Computed values

At the MACE-MPA-0+D3(BJ) (machine-learned potential) level, MoSSe in P63mc (+2.4% biaxial strain in the (0001) plane, other dimensions held) shows an E_strain of 18.26 meV atom⁻¹ and an avg. in-plane stress (+ = tension) of 6.006 GPa.

According to r2SCAN+rVV10, ordered Ba0.5Sr0.5TiO3 in Fm-3m (ε_biax = +1.5% in the (110) plane) has a calculated electronic band gap of 2.02 eV. When Ba0.5Sr0.5TiO3 (alloy, Pm-3m) is measured, the optical gap is 3.05 eV (film, spin-coated at 5500 rpm on Si, annealed at 850 C, Tauc plot from reflectance).

At the PET-OMat-S (machine-learned potential) level, Ge2Ni3Pt5Si6 in Pm shows a lowest q = 0 optical phonon frequency ν_opt (minus sign if imaginary) of 51.81 cm-1.

According to GFN1-xTB (tight binding), W3MoS8 in P-6m2 (-4.5% biaxial strain in the (0001) plane) has a volume per atom of 15.9 Å³ per atom.

According to DFT (PBE), FeMnNi6 in P4/mmm (ε_biax = +1.5% in the (100) plane) has a D(E) averaged from about 0.2 eV below to about 0.2 eV above E_F of 0.711 states/eV per atom, a spin polarization ratio near the Fermi energy of -43.48 %, a maximum spin magnetic moment on a single atom of 3.311 Bohr magnetons and an E_strain of 3.376 meV atom⁻¹.

At the DFT (PBE) level, WVO4 in Cmmm (+1% biaxial strain in the (010) plane) shows a distance from oxygen to the furthest atom in its first coordination sphere of 2.025 Å and an out-of-plane strain ε_⊥ for the (010) orientation of -0.405 %.

According to DFT-LDA, NiAs-type NiTe in P63/mmc (-1.5% (0001) biaxial strain, out-of-plane dimension fixed) (remark: doubtful) has an avg. Fermi velocity v_F of 4.928 10⁵ m/s.

At the DFT (PBEsol) level, ordered Sc0.6Al0.4N in C2/m (ε_biax = +3% in the (100) plane) shows an electron effective mass of 0.34 m_0.

At the DFT (PBEsol) level, a sheet of HfTe5 shows a mean nearest-neighbour (NN) spacing of 2.879 Å, a thickness excluding van der Waals radii of 5.108 Å, a length of lattice vector a of 3.952 Å, a lattice constant b of 13.65 Å and an average distance from the Hf site to its 8 nearest neighbors of 2.930 Å.

According to DFT (PBE), La3Pb in Pm-3m has a lowest q = 0 optical phonon frequency ν_opt (minus sign if imaginary) of 72.26 cm-1.

At the GFN1-xTB (tight binding) level, In7NP3As3 in Imm2 shows a volume per atom of 25.4 Å³ per atom.

According to DFT (PBE), ordered Sn0.25Ge0.75Se0.25Te0.75 in Cm has a volume per atom of 28.1 Å³ per atom.

According to MACE-MPA-0 (machine-learned potential), Co2Ge2NiPtSi2 in I4mm (remark: doubtful) has an energy per atom referenced to the Pmm2 atomic arrangement of 2.317 meV atom⁻¹.

According to PET-OMAD-S (machine-learned potential), ordered Al0.5Ga1.5O3 in Cm (ε_biax = +1% in the (010) plane) has a volume per atom of 10.4 Å³ per atom.

According to DFT (PBE), ordered Zn0.5Hg0.5Te in R3m (+2% (0001) biaxial strain, out-of-plane dimension fixed) has an E_strain of 6.148 meV atom⁻¹ and an avg. in-plane stress (+ = tension) of 1.624 GPa.

According to vdW-DF-C09, SnGeN2 in Ima2 (-1.5% biaxial strain in the (001) plane) has an electron effective mass of 0.25 m_0.

At the DFT (PBEsol) level, ordered Ta0.25Nb0.75As0.5P0.5 in Pmm2 shows a volume per atom of 16.3 Å³ per atom.

According to r2SCAN meta-GGA, AuPt in Pm-3m has a bulk modulus B of 204 GPa.

According to DFT (PBE), ordered Sr0.5Ba0.5ZrO3 in I-42m has an electron effective mass of 0.69 m_0.

At the DFT (PBE) level, Co2FeNi in Cmmm (ε_biax = -1.5% in the (001) plane) shows a distance from iron to the furthest atom in its first coordination sphere of 2.523 Å and an out-of-plane strain ε_⊥ for the (001) orientation of 1.388 %.

At the HSE06@PBE level, LaO6Pb2Ta in C2/m (ε_biax = +2.4% in the (001) plane) shows a calculated direct gap E_g,dir of 3.057 eV.

According to PET-OMat-S (machine-learned potential), ordered Hg0.5Zn0.5Se in R3m (ε_biax = +2% in the (0001) plane) has an E_strain of 5.775 meV atom⁻¹ and an avg. in-plane stress (+ = tension) of 1.654 GPa.

According to LAK, ordered Ga0.5Al0.5P in P-4m2 has a volume per atom of 20.9 Å³ per atom.

At the r2SCAN meta-GGA level, In2O7Sn2 in Fd-3m shows an electron effective mass of 0.18 m_0.